- monoclinic Li4GeRuO6 (C2, #5): DFT-r2SCAN avg. spin mag. moment per Ru (own + induced) 2 μB
- orthorhombic YMn2C2 (Fddd, #70): DFT-r2SCAN (remark: With all its spins parallel, the crystal lies 35 meV per spin above this order in r2SCAN, which is far less than in the model. So its spins don't follow the model, and none of these values can be relied on) avg. spin mag. moment per Mn (own + induced) 1.94 μB
- monoclinic La2MnAlS6 (P21/c, #14): DFT-r2SCAN avg. spin mag. moment per Mn (own + induced) 4 μB
- cubic Sr2MgTaO6 (Fm-3m, #225): DFT-r2SCAN avg. spin mag. moment per O (own + induced) 0.17 μB
- CaMn(SeO4)2 (R-3): r²SCAN+U avg. spin mag. moment per Mn (own + induced) 5 μB
- K2PbCoO4 (I-4): r²SCAN+U avg. spin mag. moment per Co (own + induced) 3 μB
- GaAl2CrS6 (C2/c): DFT-r2SCAN avg. spin mag. moment per Cr (own + induced) 3 μB
- tetragonal CrZrSnO6 (P42nm, #102): r²SCAN+U avg. spin mag. moment per Cr (own + induced) 2 μB